Simulation summary

Task: estimate the optB88-vdW on rev-vdW-DF2 geometries result for an ordered monolayer of the carboxylic acid C7H5F9O2 (R-COOH → RCOO* + ½ H2, R = 1H,1H,2H,2H-perfluorohexyl) on bare Ir(111) surface (3.14 × 10¹⁴ molecules/cm², 2 per cell) (remark: this kind of calculation missed its lab check; such changes were mostly too negative; noisy by about 0.05 eV).
Answer: change in work function on coating 0.11 eV

Q: What does HSE06 ΔSCF on r2SCAN geometries give for B<sub>Be</sub>-Vac<sub>Be</sub> in wurtzite beryllium oxide (charge -1, atom: O with 3 Be at 1.53 to 1.55 Å, 1.8 Å from the defect) (remark: such values missed their lab check)?
A: The core-level O 1s binding-energy shift (relative to the perfect crystal) is -2.22 eV.

Q: What does r2SCAN+rVV10 give for the reaction O-H* + O-AlEt2* → (O)2AlEt* + C2H6 (later ligand exchange; following O-H* + AlEt3 → O-AlEt2* + C2H6; the grafted Al is bonded to one O and one OH of the surface) on amorphous Ta<sub>2</sub>O<sub>5</sub> with 4.7 OH/nm² (1.27 nm² simulation cell) (remark: not checked against measurements; one patch of a glass that a learned potential made)?
A: The reaction energy (to the separated products) is -0.33 eV, the reaction energy (to the separated products, at the best site found) is -0.81 eV, the reaction energy (to the adsorbed products, before desorption) is -0.66 eV and the desorption energy of the gaseous product is 0.33 eV.

Task: estimate the rev-vdW-DF2 result for atomic H adsorbed on Co/Si-terminated CoSi(100) precovered with 2.6 acac per nm² (1.56 nm² cell, acac: acetylacetonate).
Answer: shortest bond from adsorbate H to surface Co 1.62 Å

Q: What does PBEsol on r2SCAN geometries give for an isolated Mg atom dissolved interstitially in a-C:H (H atomic fraction 36%) (lowest-energy site per supercell, averaged over supercells) (remark: not checked against measurements; the glass is a bond-switching model; charge or spin leaves the guest in some cells; inside a band)?
A: The transition level above valence band (+2/+1) is -0.34 eV.

Q: What does DFT-LDA give for wurtzite ZnO doped with Hf (2.08% of cation sites), charge-compensated by cation vacancies (2.08% of cation sites) (zero external stress, single Zn<sub>46</sub>HfO<sub>48</sub> SQS cell, concerted ferroelectric switching via layered hexagonal geometry) (remark: the same calculation in r2SCAN+rVV10 missed its lab check; real films switch at far lower fields)?
A: The intrinsic coercive field from the path's steepest slope (forward) is 14.2 MV/cm and the intrinsic coercive field from the path's steepest slope (backward) is 14.3 MV/cm.

Q: What does r2SCAN ΔSCF on r2SCAN+rVV10 geometries give for a Cl atom (in CH3Cl3W; bonded to W; accepting an H bond from O; one of 3 alike) of the adsorbed product of the step O-WCl4* + AlMe3 → O-WMeCl3* + AlMe2Cl (earlier: WCl5 binds at O-H and loses Cl as HCl) on α-cristobalite SiO<sub>2</sub>(101) slab with single (Q3) silanols at a coverage of 4.9 nm⁻² (0.61 nm⁻² coverage) (remark: not checked against measurements; the product may have lower forms)?
A: The core-level Cl 2p3/2 binding-energy shift (relative to Cl bonded to H in gaseous HCl) is -2.93 eV, the initial-state part of the Cl 2p3/2 shift (relative to Cl bonded to H in gaseous HCl) is -0.57 eV and the final-state (screening) part of the Cl 2p3/2 shift (relative to Cl bonded to H in gaseous HCl) is -2.36 eV.

Q: What does r2SCAN+rVV10 give for the reaction Al-O + NH3 → Al-NH2 + H-O of one molecule with one Al-O bond in amorphous Al2SiO5 (at one 1.8 Å bond picked as typical, with the attacked Al bonded to 4 O, and the leaving O to 1 Si and 2 Al at angles of 92° and 138° to the bond) (remark: not checked against measurements; a learned potential made the glass; other bonds change too; the search is unsure in glasses with a metal)?
A: The energy of the molecule beside the bond before it reacts (relative to the free gas and the empty glass) is -0.16 eV.

Task: estimate the transition-state theory on RPBE//r2SCAN+rVV10 result for the etch step (*N)3SiF + HCl(g) → (*N)2SiClF + *NH (HCl breaking the Si-N back bond) on amorphous Si<sub>3</sub>N<sub>4</sub> surface terminated with 4.3 NH<sub>2</sub> and 4.3 NH per nm² (Si center, neighbors before reaction F (1.61 Å), N (1.74 Å), N (1.74 Å) and N (1.75 Å), scission of the 1.74 Å bond, 1.16 nm² cell) (remark: r2SCAN+rVV10 missed its lab check on barriers; a higher saddle may lie on the way; a proton is already shared or passed in the adsorbed state; its edge-sharing tetrahedra may be unusually reactive; one patch of a glass that a learned potential made; one site of one small amorphous model; the saddle covers only a later part of the step; the surface is metastable, as it has a lower form).
Answer: log10 of the rate constant of crossing the barrier in s⁻¹ (from the adsorbed state, 25 °C) -27.0, log10 of the rate constant of crossing the barrier in s⁻¹ (from the adsorbed state, 250 °C) -10.0 and log10 of the rate constant of crossing the barrier in s⁻¹ (from the adsorbed state, 600 °C) -0.9

Task: estimate the PBEsol on r2SCAN geometries result for Hf diffusing by the vacancy mechanism in Ir-Al compound IrAl [Pm-3m] (from substitutional Hf on the Ir sublattice plus an Ir vacancy, the most stable pair having Hf on an Al site) (remark: not checked against measurements; may not be converged with the cell's size; the host rearranges differently round the pair and the lone vacancy).
Answer: solute-vacancy binding energy (positive if they attract) 0.44 eV

Task: estimate the r²SCAN result for Ga<sub>In</sub>-Si<sub>In</sub> in bixbyite indium(III) oxide [Ia-3] (In site (6 × O, 2.13–2.23 Å), q = +1) (remark: such values missed their lab check, which had only other elements).
Answer: initial-state In 3d binding-energy shift from the perfect crystal (one atom 2.9 Å from the defect's centre) 0.52 eV, initial-state In 3d binding-energy shift from the perfect crystal (one atom 3.9 Å from the defect's centre) 0.27 eV, initial-state In 3d binding-energy shift from the perfect crystal (mean over 2 atoms 4.2 Å from the defect's centre) 0.66 eV, initial-state In 3d binding-energy shift from the perfect crystal (one atom 4.5 Å from the defect's centre) 0.15 eV and initial-state In 3d binding-energy shift from the perfect crystal (one atom 5.2 Å from the defect's centre) 0.11 eV

Task: estimate the HSE result for Ga<sub>Zr</sub>-Vac<sub>O</sub> in monoclinic zirconium dioxide (charge +2, spin 1/2, on the O site with 3 Zr at a mean 2.09 Å, about C1 symmetry, nucleus: O with 3 Zr at 2.02 to 2.26 Å, 2.54 Å from the atom with the most spin).
Answer: isotropic ¹⁷O hyperfine coupling a -18.5 MHz, axial ¹⁷O hyperfine coupling b (A∥ = a + 2b) -13.2 MHz, quadrupole coupling eQVzz/h of ¹⁷O -1.39 MHz, field-gradient asymmetry η 0.68, net spin on the atom (in its Voronoi cell) 0.075 electrons and net s spin on the atom (in its PAW sphere) 0.003 electrons

Q: What does r2SCAN on HSE06 geometries give for Al<sub>Y</sub>-Al<sub>Y</sub> in cubic yttria [Ia-3] (charge -1, spin 1/2, on the Y site with 6 O at a mean 2.28 Å and the Y site with 6 O at a mean 2.28 Å, about C1 symmetry, nucleus: O with 4 Y at 2.23 to 2.35 Å, 4.47 Å from the atom with the most spin)?
A: The quadrupole coupling eQVzz/h of ¹⁷O is -1.10 MHz and the net spin on the atom (in its Voronoi cell) is 0.065 electrons.

Q: What does r2SCAN+rVV10 give for ZrO<sub>2</sub>:(Y,V) in the polar Pca2₁ phase, on 9.38% and 9.38% of cation sites respectively (stress-free, single Zr<sub>26</sub>Y<sub>3</sub>V<sub>3</sub>O<sub>64</sub> special quasirandom structure, collective polarization reversal through the Pbcm intermediate with oxygen crossing the cation planes) (remark: the polar phase is strongly distorted)?
A: The mean travel of the anions relative to the cations is 0.874 Å and the effective charge of an anion over its travel is -2.01 e.

Task: estimate the RPBE result for the Zr-Pt-Ga compound ZrPtGa [P-62m] (remark: not checked against measurements; the lattice has imaginary phonons at 295 K in one or more functionals).
Answer: product ρλ of resistivity and mean free path (constant mean free path, along a) 370 ×10⁻¹⁶ Ω m², product ρλ of resistivity and mean free path (constant mean free path, along c) 10.0 ×10⁻¹⁶ Ω m² and product ρλ of resistivity and mean free path (constant mean free path, averaged over directions) 28.5 ×10⁻¹⁶ Ω m²

Task: estimate the PBEsol on HSE06 geometries result for Bi on Si's site next to Te on Si's site in diamond cubic Si [Fd-3m] (charge 0, spin 1/2, about C3v symmetry, nucleus: Si with 4 Si at 2.36 Å, 4.48 Å from the atom with the most spin, mean of 3 alike, the lower in isotropic coupling's size of 2 such) (remark: probably depends on the cell's size; the isotropic part lacks core polarization).
Answer: isotropic ²⁹Si hyperfine coupling a -17.0 MHz and axial ²⁹Si hyperfine coupling b (A∥ = a + 2b) -0.07 MHz